Computed values

| crystal | space group | system | experimental value | functional | calculated E_gap [eV] |
|---|---|---|---|---|---|
| tetragonal ordered GaP0.5As0.25Sb0.25 | P-42m, No. 111 | - | - | r2SCAN | 0.62 |
| orthorhombic Ga2B2N3As | Pmm2, No. 25 | at p = 4 GPa | - | GLLB-SC | 2.23 |
| trigonal ordered Mg2Ge0.5Si0.5O4 | P3m1, No. 156 | (10-10) in-plane biaxial strain of +0.75% | - | PBEsol | 3.83 |
| perovskite NaSbO3 | - | starting from the orthorhombic Pnma phase | NaSbO3 (ilmenite, R-3): band gap 3.6 eV | LDA | 1.57 |